FeY (space group #62) | r²SCAN | n(Y 4d) per atom summed over filled states: 2.1 | centroid of the occupied Y 4d PDOS (E$_{F}$ = 0): -1.55 eV | n(Fe 3d) per atom summed over filled states: 6.8 | centroid of the occupied Fe 3d PDOS (E$_{F}$ = 0): -2.28 eV
C4H5ErN2O7S (space group P21/c, no. 14) | r2SCAN+rVV10 | n(N 2p) per atom summed over filled states: 3.6 | N 2p-band center vs. VBM (occupied states): -5.24 eV | n(H 1s) per atom summed over filled states: 0.5 | H 1s-band center vs. VBM (occupied states): -7.44 eV | n(S 3p) per atom summed over filled states: 1.2 | S 3p-band center vs. VBM (occupied states): -7.05 eV